Simulation summary

crystal & symmetry & system & method & remark & result \\
\hline
PtNi3O6 & R3, no. 146 & (0001) plane strained biaxially by +2% & HSE06 & - & net magnetic moment μ 0.00 Bohr magnetons per atom \\
Mg3CdZr4Zn4 & I4mm & - & LDA & doubtful: it includes the strain energy of another functional's geometry & heat of formation -0.13 eV atom⁻¹ \\